[r²SCAN] Ba2Se3 [P-1], (010) face, 19.6 Å thick film: electron affinity = 1.8 eV
[HSE06] Al2In3AsSb4 [C2], (100) face, 9.9 Å thick film: electron affinity = 3.8 eV
[revTPSS] In2SeS [Pmn21], (110) face, 7.6 Å thick film: electron affinity = 4.6 eV
[HSE06] alpha-lead(II) chloride, (001) face, 14.9 Å thick film: electron affinity = 3.9 eV